Simulation summary

Mn3Na2I2Cl6 in R-3m by r2SCAN+U+rVV10 shifted to the HSE06 gap => n_o(589 nm) 1.86, n_c(589 nm) 1.90
CrP2O6 in C2/c by r2SCAN+U shifted to the HSE06 gap => n_c(589 nm) 1.62, b-axis refractive index at 589 nm 1.66, refractive index along a* (λ = 589 nm) 1.68
NdSeF in P4/nmm by r2SCAN shifted to the HSE06 gap => n_o(589 nm) 2.78, n_c(589 nm) 2.44
strontium gadolinium tantalate in P21/c by r2SCAN shifted to the HSE06 gap => refractive index at 589 nm nearly normal to the ab plane 2.00, b-axis refractive index at 589 nm 2.00, index of refraction at 589 nm along a principal axis tilted 4° from a 2.01